Computed values

bare Ru(0001), surface Ru atom (bonded to 9 Ru, and to Cl of the adsorbate; level with the adsorbate-free surface's top heavy atom; one of 4 alike) beside the adsorbed product of the step WCl5 → WCl4* + Cl*, coverage 0.99 per nm²; r²SCAN ΔSCF on r²SCAN+rVV10 geometries (remark: its lab check passed, but had no case like this; the product may have lower forms); core-level Ru 3d5/2 binding energy (from the Fermi level, calibrated to one measured line) 279.72 eV; core-level Ru 3d5/2 binding-energy shift (relative to the substrate's own line) -0.28 eV; initial-state part of the Ru 3d5/2 shift (relative to the substrate's own line) -0.23 eV; final-state (screening) part of the Ru 3d5/2 shift (relative to the substrate's own line) -0.05 eV